{"compound": "initially bare TiN(100), then modified (N replaced by 2 O: 2.8 per nm²)", "system": "recoil ejection of TiO from the surface, kick along the outward normal to the group TiO as a whole, which has 3 Ti-N and 2 Ti-O bonds to the surface and whose Ti lies 1.64 Å below the highest atom, 0.71 nm² cell at 0 K", "method": "r2SCAN", "mean Bader charge ⟨q_O⟩ of its bonding partners before the recoil [e]": -1.37}